## Nb2Ru3GeSi in R3m, no spin
r²SCAN results
ΔH$_f$: -0.5 eV atom⁻¹

## intermetallic BaPd$_3$Al$_2$ in P6/mmm, hexagonal
r²SCAN results
ΔH$_f$: -0.8 eV atom⁻¹

## B$_3$O$_4$F in Pca2$_1$, orthorhombic
r²SCAN results
ΔH$_f$: -2.6 eV atom⁻¹

## KIrSe2 in P63/mmc
GGA-PBE results
ΔH$_f$: -0.6 eV atom⁻¹

## CmTa$_4$C$_5$ in R$\bar{3}$m, rhombohedral
r²SCAN results
ΔH$_f$: -0.6 eV atom⁻¹

## Na$_2$CO$_3$ (disodium carbonate) in C2/m, monoclinic
GGA-PBE results
ΔH$_f$: -1.7 eV atom⁻¹
lab value: formation enthalpy = -1131 kJ/mol, or -1.954 eV/atom (298 K)

## Ni2Be2Si in P3m1
GGA-PBEsol results
ΔH$_f$: -0.4 eV atom⁻¹

## La2PdH2O2 in Cmce
r²SCAN results
ΔH$_f$: -2.1 eV atom⁻¹

## LiMg7Si3P in R3m
r²SCAN results
ΔH$_f$: -0.3 eV atom⁻¹

## CsCrI3 in C2/c
r2SCAN+rVV10 results
ΔH$_f$: -1.1 eV atom⁻¹

## NaCuC$_2$ (sodium copper carbide) in P4/mmm, tetragonal
r2SCANh results
ΔH$_f$: 0.3 eV atom⁻¹

## intermetallic BaPtSn$_2$Bi in I4mm, tetragonal
r²SCAN results
ΔH$_f$: -0.7 eV atom⁻¹